Re_Mo defect in freestanding single-layer 2H-MoS2 at +2% biaxial strain
functional: r2SCAN+rVV10
remark: depends on the cell's size; a lower bound, as the guest's own compounds aren't counted; not checked against measurements
formation energy of the neutral defect (Mo-rich, Re from hcp Re): 1.79 eV
formation energy of the neutral defect (S-rich, Re from hcp Re): -0.95 eV